First-principles data

We ran r2SCAN on V5Ni4P4 (I4/m, tetragonal) and found that its bulk modulus is 227 GPa. We ran r2SCAN on Mn5B6 (Cmmm, orthorhombic) and found that its bulk modulus is 242 GPa. We ran r2SCAN+rVV10 on Sc2Ti5B8C3 (P-3m1, trigonal) and found that its bulk modulus is 238 GPa. We ran r2SCAN+rVV10 on ThCuSn (P6_3/mmc, hexagonal) and found that its bulk modulus is 101 GPa. We ran r2SCAN on Ga2Ti2O7 (C2/m, monoclinic) and found that its bulk modulus is 155 GPa. When Ca2Bi2O7 (Fd-3m, cubic) is calculated with r2SCAN, the bulk modulus is 119 GPa. We ran r2SCAN on V4N (P3_121, trigonal) and found that its bulk modulus is 227 GPa. We ran r2SCAN on Ca4Bi2O9 (P-3c1) and found that its bulk modulus is 110 GPa. We ran r2SCAN on LuGa3 (Pm-3m) and found that its bulk modulus is 77 GPa. We ran r2SCAN on Hf2OsZn (P4/mmm, tetragonal) and found that its bulk modulus is 172 GPa. We ran r2SCAN on perovskite SrTaO2N (I4/mcm, tetragonal) and found that its bulk modulus is 196 GPa. We ran r2SCAN on YB3 (Pmc2_1, orthorhombic) and found that its bulk modulus is 162 GPa. When Ti6Sn2O (P-3m1) is calculated with r2SCAN, the bulk modulus is 132 GPa. We ran r2SCAN on V5CuB6 (Pmmn, orthorhombic) and found that its bulk modulus is 268 GPa. When Zr3Ru (P4/mmm, tetragonal) is calculated with r2SCAN, the bulk modulus is 123 GPa. We ran r2SCAN on Ni4Zn3Al6Si (P6_3/mmc, hexagonal) and found that its bulk modulus is 131 GPa. When Nb7C3 (P6_3, hexagonal) is calculated with r2SCAN, the bulk modulus is 225 GPa. We ran r2SCAN+rVV10 on Cd9O2S7 (P2_1, monoclinic) and found that its bulk modulus is 71 GPa. When TiNbB2 (Amm2) is calculated with r2SCAN, the bulk modulus is 244 GPa. When Ta3C2 (Fddd) is calculated with r2SCAN, the bulk modulus is 273 GPa. When Sc5Co2Bi (P4/mmm, tetragonal) is calculated with r2SCAN+rVV10, the bulk modulus is 76 GPa. When Sc2NbMoC3H (R3m, rhombohedral) is calculated with r2SCAN, the bulk modulus is 200 GPa. We ran r2SCAN on MgB2C2 (Cmce, orthorhombic) and found that its bulk modulus is 165 GPa. We ran r2SCAN on D03 TaW3 and found that its bulk modulus is 292 GPa. We ran r2SCAN+rVV10 on Al2Si8C9O (Cm, monoclinic) and found that its bulk modulus is 214 GPa. When MgV3O4 (C2/m, monoclinic) is calculated with r2SCAN, the bulk modulus is 185 GPa. When Nb6SnC2P3 (P-6m2) is calculated with r2SCAN, the bulk modulus is 192 GPa. We ran r2SCAN on Ta4NiP (P4/nbm, tetragonal) and found that its bulk modulus is 241 GPa. When TiV (Pm-3m) is calculated with r2SCAN, the bulk modulus is 121 GPa. We ran r2SCAN on NaLiSi4N6 (P3_1, trigonal) and found that its bulk modulus is 188 GPa. We ran r2SCAN on Hf7ZrO16 (P-42m, tetragonal) and found that its bulk modulus is 194 GPa. We ran r2SCAN on Na4AlSi7ON11 (P3_1, trigonal) and found that its bulk modulus is 190 GPa.